Computed values

1. arsenic dangling bond with three Ga neighbours plus an added F atom, near the interface of a HfO2 on GaAs(110) stack, in GaAs, 1.1 Å from interface 2 (lower (110) face of GaAs, against HfO2): DFT (r2SCAN) (remark: one site in one model; the site was built around H, so may be tight; a lower structure may be missing; the passivant also bonds to other atoms; a nearby site is lower; a lower state of another sort isn't counted; not checked against measurements) Eb(F) at constant q = 0 (vs. free F atom, Eb > 0 means bound) 3.23 eV
2. N_O-F complex near the a-Al2O3/a-InGaZnO4 interface, 6.5 Å into the a-InGaZnO4 from interface 1: hybrid DFT (HSE06) (remark: one site in one model; includes a wider rearrangement of the stack; a lower state of another sort isn't counted; an unsure charge correction; its depth differs with its charge; not checked against measurements) Eb(F) at constant q = +5 (vs. free F atom, Eb > 0 means bound) 3.02 eV
3. V_N–F complex near the Al2SiO5/GaN(0001) interface, interface 1 (Al2SiO5 on Ga-polar GaN(0001)), 1.5 Å into the GaN: hybrid DFT (HSE06) (remark: one site in one model; the defect moves or rebonds away from this site; not checked against measurements) Eb(F) at constant q = +1 (vs. free F atom, Eb > 0 means bound) 3.41 eV
4. N dangling bond back-bonded to two Si with F added, near the interface of Si3N4 with the polar faces of Al0.25Ga0.75N, 3.3 Å deep in a-Si3N4 beyond interface no. 1 (metal-polar Al0.25Ga0.75N(0001)): HISS (remark: one site in one model; the site was built around H, so may be tight; a lower structure may be missing; a nearby site is lower; a lower state of another sort isn't counted; not checked against measurements) Eb(F) at constant q = 0 (vs. free F atom, Eb > 0 means bound) 2.37 eV, E_bind(F) (relative to the isolated atom, εF at the VBM of Al0.25Ga0.75N, positive if exothermic) 1.88 eV
5. V_O–F complex near the interface of SiO2 with Si(001), model 3, 5.6 Å into the a-SiO2 from interface 1: hybrid DFT (HSE06) (remark: one site in one model; not checked against measurements) Eb(F) at constant q = 0 (vs. free F atom, Eb > 0 means bound) 4.38 eV, F detachment energy to a free atom (electron chemical potential at the Si valence band top, positive if bound) 5.40 eV, Eb vs. free F atom (EF at Si midgap, positive if bound) 4.84 eV, Eb vs. free F atom (EF = EC of Si, positive if bound) 4.38 eV
6. N_O-F complex near the a-SiO2/a-InGaZnO4 interface, 1.3 Å into the a-InGaZnO4 from interface 1: hybrid DFT (HSE06) (remark: one site in one model; includes a wider rearrangement of the stack; a lower state of another sort isn't counted; an unsure charge correction; its depth differs with its charge; not checked against measurements) Eb(F) at constant q = +5 (vs. free F atom, Eb > 0 means bound) 2.80 eV, binding energy Eb referenced to an isolated F atom, positive for a bound state, for the Fermi level at the middle of the amorphous InGaZnO4 band gap 4.11 eV